Simulation summary

## GeS2 glass, reaction Ge-S + HF → Ge-F + H-S of one molecule with one Ge-S bond, pre-reaction complex at one 2.25 Å bond chosen for a low-energy transition state, attacked Ge bonded to 4 S, leaving S bonded to 2 Ge, Ge–S–Ge angle 104°
r2SCAN+rVV10 results
remark: a learned potential made the glass; other bonds change too
internuclear distance r between the attacked germanium and the leaving sulfur: 2.44 angstrom
Ge–F distance (attacked atom to the molecule's F): 3.16 angstrom
internuclear distance r from the transferred H to the F of the attacking molecule: 0.95 angstrom
distance d(S–H) between the leaving and transferred atoms: 3.41 angstrom